compound & symmetry & functional & c-axis hole mass m$_h$,c [m_0] & hole mass along the b-axis [m_0] \\
\hline
NaAgC$_5$O$_5$·2H$_2$O & #57 & r2SCAN+rVV10 & 1.7 & 7.2 \\